First-principles data

compound; case; method; aluminum-nitrogen distance in the activated complex (bond being broken) [Å]; absolute value of the transition-state imaginary frequency, frozen slab [1/cm]; net atomic Bader charges summed over the adsorbate in the transition state [e]; E_ZPE(TS) − E_ZPE(IS) [eV]
reaction Al(dmap)(CH3)* → Al(CH3)* + dmap* on Al/Cu-terminated θ-CuAl2(101); dmap: 1-dimethylamino-2-propoxide; rev-vdW-DF2; 3.20; 92; -0.17; -0.06